r2SCAN run on MgPt2O4(OH)2 [#176] finished: volume per atom = 16 Å^3/atom
r2SCANh run on Ag2Al2TeS3 [#5] finished: volume per atom = 23 Å^3/atom
r2SCAN+rVV10 run on Pb2Te3 [#15] finished: volume per atom = 34 Å^3/atom
r2SCAN+rVV10 run on Al2SbTe [#164] finished: volume per atom = 31 Å^3/atom
r2SCAN+rVV10 run on HgZn11Ga2Al2S16Cl4 [#81] finished: volume per atom = 21 Å^3/atom
r2SCAN run on Li2Cu2Mg2PH4Br9 [#1] finished: volume per atom = 24 Å^3/atom
r2SCAN+rVV10 run on Ag13Te [#2] finished: volume per atom = 18 Å^3/atom
r2SCAN+rVV10 run on ZrTi2Ta2MoO14 [P21/m] finished: volume per atom = 13 Å^3/atom
HSE06 run on AuVO4 [C2/c] finished: volume per atom = 18 Å^3/atom
r2SCAN run on Sc7Pd39BeSn8Si [Imm2] finished: volume per atom = 17 Å^3/atom
r2SCAN run on Nowotny phase Mo5Si3C finished: volume per atom = 13 Å^3/atom
r2SCAN run on La3InHf5Se3S10 [#12] finished: volume per atom = 24 Å^3/atom